HSE06 on r2SCAN geometries run on amorphous InGaZnO4 (cooled at 270 K/ps), O atom (bonded to 2 In and 1 Zn at 1.86 to 2.06 Å), defect-free, quenched sample 4 (remark: such values missed their lab check; a learned potential made the glass) finished: ¹⁷O quadrupole coupling constant (C_Q) = 5.60 MHz